Calculated properties

r2SCAN + spin-orbit coupling run on Ba2SrSeO6 in Fm-3m, electrons finished: absolute Seebeck coefficient S(T = 600 K) at doping level N = 1e+18 cm⁻³ = -531 uV/K, absolute Seebeck coefficient S(T = 600 K) at doping level N = 1e+19 cm⁻³ = -337 uV/K, absolute Seebeck coefficient S(T = 600 K) at doping level N = 1e+20 cm⁻³ = -178 uV/K, absolute Seebeck coefficient S(T = 600 K) at doping level N = 1e+21 cm⁻³ = -91 uV/K
HSE06 + spin-orbit coupling run on orthorhombic Na2SiO3 in #36, mobile electrons finished: absolute Seebeck coefficient S(T = 600 K) at doping level N = 1e+18 cm⁻³ = -488 uV/K, absolute Seebeck coefficient S(T = 600 K) at doping level N = 1e+19 cm⁻³ = -293 uV/K, absolute Seebeck coefficient S(T = 600 K) at doping level N = 1e+20 cm⁻³ = -120 uV/K
r2SCAN + spin-orbit coupling run on monoclinic Sn3Ba2O8 in #12, mobile electrons finished: absolute Seebeck coefficient S(T = 600 K) at doping level N = 1e+18 cm⁻³ = -461 uV/K, absolute Seebeck coefficient S(T = 600 K) at doping level N = 1e+19 cm⁻³ = -267 uV/K, absolute Seebeck coefficient S(T = 600 K) at doping level N = 1e+20 cm⁻³ = -102 uV/K
r2SCAN + spin-orbit coupling run on Li4(OH)3Cl in P21/m, holes (remark: The holes are so heavy that they may hop rather than move in bands, which the calculation assumes) finished: absolute Seebeck coefficient S(T = 600 K) at doping level N = 1e+18 cm⁻³ = 839 uV/K, absolute Seebeck coefficient S(T = 600 K) at doping level N = 1e+19 cm⁻³ = 640 uV/K, absolute Seebeck coefficient S(T = 600 K) at doping level N = 1e+20 cm⁻³ = 442 uV/K, absolute Seebeck coefficient S(T = 600 K) at doping level N = 1e+21 cm⁻³ = 247 uV/K
r2SCAN + spin-orbit coupling run on Cd2Sn2SbAs3 in C2, holes (remark: The undoped crystal's own electrons and holes change the coefficient by 10 μV/K or more up to 10¹⁹ per cm³ at 300 K, up to 10¹⁹ at 600 K and up to 10²⁰ at 900 K, and the second set's often at heavier doping and lower temperature too. Those values, of which some even have their sign reversed, hang on the gap, and on giving electrons and holes the same relaxation time. r2SCAN usually makes a gap too narrow. HSE06 gives these bands a gap of 0.11 eV) finished: absolute Seebeck coefficient S(T = 600 K) at doping level N = 1e+18 cm⁻³ = -44 uV/K, absolute Seebeck coefficient S(T = 600 K) at doping level N = 1e+19 cm⁻³ = 120 uV/K, absolute Seebeck coefficient S(T = 600 K) at doping level N = 1e+20 cm⁻³ = 166 uV/K, absolute Seebeck coefficient S(T = 600 K) at doping level N = 1e+21 cm⁻³ = 69 uV/K
HSE06 + spin-orbit coupling run on orthorhombic ZnCa3O4 in #31, p-type conduction finished: absolute Seebeck coefficient S(T = 600 K) at doping level N = 1e+18 cm⁻³ = 786 uV/K, absolute Seebeck coefficient S(T = 600 K) at doping level N = 1e+19 cm⁻³ = 588 uV/K, absolute Seebeck coefficient S(T = 600 K) at doping level N = 1e+20 cm⁻³ = 389 uV/K, absolute Seebeck coefficient S(T = 600 K) at doping level N = 1e+21 cm⁻³ = 185 uV/K
HSE06 + spin-orbit coupling run on monoclinic ZnHgTe2 in #8, p-type conduction finished: absolute Seebeck coefficient S(T = 600 K) at doping level N = 1e+18 cm⁻³ = 515 uV/K, absolute Seebeck coefficient S(T = 600 K) at doping level N = 1e+19 cm⁻³ = 324 uV/K, absolute Seebeck coefficient S(T = 600 K) at doping level N = 1e+20 cm⁻³ = 160 uV/K, absolute Seebeck coefficient S(T = 600 K) at doping level N = 1e+21 cm⁻³ = 53 uV/K
HSE06 + spin-orbit coupling run on monoclinic Ca3SiN3F in #15, mobile electrons finished: absolute Seebeck coefficient S(T = 600 K) at doping level N = 1e+18 cm⁻³ = -488 uV/K, absolute Seebeck coefficient S(T = 600 K) at doping level N = 1e+19 cm⁻³ = -293 uV/K, absolute Seebeck coefficient S(T = 600 K) at doping level N = 1e+20 cm⁻³ = -119 uV/K